First-principles data

[r2SCAN meta-GGA] F at the Σ3 (112)[1-10] symmetric tilt grain boundary of bcc Mo, one solute atom per 0.73 nm² (remark: this method missed its lab check): energy change on moving the solute from a substitutional site in bulk Mo to the most stable segregation site = -0.98 eV